Simulation summary

When an O atom (bonded to C, and to Ti of the surface) of intact adsorbed tBuCOOH on pristine TiN(100) (coverage 0.86 × 10¹⁴ cm⁻²) is calculated with r²SCAN on r²SCAN+rVV10 geometries (remark: at best metastable, as a reacted form is lower; the hole is probably overscreened in this small cell), the Bader charge of O (with the core hole, counting its charge) is -0.74 e and the adsorbate's gain of Bader electrons with the core hole (which overstates the charge transfer) is 0.54.

We ran ωB97M-V/SMD//B3LYP-D4 on the second transition state in the aqueous cleavage of the Si-N bond of SiCl(OH)2-NHSiH3 (a cluster model of nitride with leftover Cl) by water (3 further explicit waters, in pure water, associative path; at this point: H transfer) and found that its Si-N Wiberg bond order (bond to the leaving group) is 0.78, its intrinsic atomic orbital charge on the central Si is 1.74 e and its intrinsic atomic orbital charge on the leaving N is -1.19 e.